We ran DFT (PBEsol) on TlSeO3F (space group P21/m) and found that its relative permittivity ε_r (electronic contribution, averaged over directions) is 4.193 and its long-wavelength refractive index n_∞ averaged over polarisation directions is 2.048.

When Ga4La4O4Se3S5 (space group Pm) is calculated with DFT (PBEsol), the relative permittivity ε_r (electronic contribution, averaged over directions) is 7.644 and the long-wavelength refractive index n_∞ averaged over polarisation directions is 2.765.

When Cd3Mg3Se2Te4 (space group P3m1) (-0.5% biaxial strain parallel to (0001)) is calculated with DFT (PBEsol) (remark: doubtful), the relative permittivity ε_r (electronic contribution, averaged over directions) is 6.780 and the long-wavelength refractive index n_∞ averaged over polarisation directions is 2.604.

We ran DFT (r2SCAN) on RhAgCs2Cl6 (space group Fm-3m) (remark: doubtful) and found that its relative permittivity ε_r (electronic contribution, averaged over directions) is 4.759 and its long-wavelength refractive index n_∞ averaged over polarisation directions is 2.182.

When NbTa3N4O4 (space group Cm) is calculated with DFT (r2SCAN), the relative permittivity ε_r (electronic contribution, averaged over directions) is 7.073 and the long-wavelength refractive index n_∞ averaged over polarisation directions is 2.660.

In experiments on unstrained Ga2O3 (C2/m), the refractive index is 1.93. In experiments on unstrained Ga2O3 (β, C2/m), the electronic permittivity is 3.57. When Ga2O3 (space group Pbcn) (+2% biaxial strain in the (100) plane, other dimensions held) is calculated with r²SCAN+D3(BJ)-ATM, the relative permittivity ε_r (electronic contribution, averaged over directions) is 4.345 and the long-wavelength refractive index n_∞ averaged over polarisation directions is 2.084.

When Cu2SiS3 (space group Cmc21) (+0.75% biaxial strain parallel to (010)) is calculated with r²SCAN+D3(BJ), the relative permittivity ε_r (electronic contribution, averaged over directions) is 7.841 and the long-wavelength refractive index n_∞ averaged over polarisation directions is 2.800.

When Cd3Mg2S2Te3 (space group Imm2) is calculated with DFT (PBEsol) (remark: doubtful), the relative permittivity ε_r (electronic contribution, averaged over directions) is 6.729 and the long-wavelength refractive index n_∞ averaged over polarisation directions is 2.594.

When Sr2SiGeN4 (space group I-4) is calculated with r²SCAN+D3(BJ), the relative permittivity ε_r (electronic contribution, averaged over directions) is 4.984, the long-wavelength refractive index n_∞ averaged over polarisation directions is 2.232 and the signed birefringence (n_ε − n_ω) is -0.092.

When Zn3Mg3S5Se (space group P3m1) is calculated with AK13, the relative permittivity ε_r (electronic contribution, averaged over directions) is 4.043, the long-wavelength refractive index n_∞ averaged over polarisation directions is 2.011 and the signed birefringence (n_ε − n_ω) is -0.047.

When NiPtTi2Ge2 (space group R3m) ([0001] axis strained uniaxially by -2%) is calculated with DFT (PBEsol) (remark: doubtful), the relative permittivity ε_r (electronic contribution, averaged over directions) is 20.79 and the long-wavelength refractive index n_∞ averaged over polarisation directions is 4.559.

We ran DFT (r2SCAN) on In2Bi2S3O3 (space group P1) and found that its relative permittivity ε_r (electronic contribution, averaged over directions) is 7.294 and its long-wavelength refractive index n_∞ averaged over polarisation directions is 2.701.

We ran DFT (PBEsol) on GaB2N2P (space group I-4m2) (remark: doubtful) and found that its relative permittivity ε_r (electronic contribution, averaged over directions) is 7.635, its average κ_L at 300 K is 49.51 W m⁻¹ K⁻¹, its κ_lat ⊥ c at 300 K is 58.62 W m⁻¹ K⁻¹, its directionally averaged lattice thermal conductivity at 300 K without isotope scattering is 52.53 W m⁻¹ K⁻¹ and its long-wavelength refractive index n_∞ averaged over polarisation directions is 2.763.

When PbZr2Ca2GeO10 (space group P1) is calculated with EV93, the relative permittivity ε_r (electronic contribution, averaged over directions) is 4.323 and the long-wavelength refractive index n_∞ averaged over polarisation directions is 2.079.

When In3NaP2S2 (space group P-4m2) is calculated with DFT (PBEsol) (remark: doubtful), the relative permittivity ε_r (electronic contribution, averaged over directions) is 7.168 and the long-wavelength refractive index n_∞ averaged over polarisation directions is 2.677.

Experiment gives KNaC2N2 (phase not stated) a refractive index of 1.465 (at 589 nm). When KNaC2N2 (space group C2/c) is calculated with DFT (PBEsol), the relative permittivity ε_r (electronic contribution, averaged over directions) is 2.202 and the long-wavelength refractive index n_∞ averaged over polarisation directions is 1.484.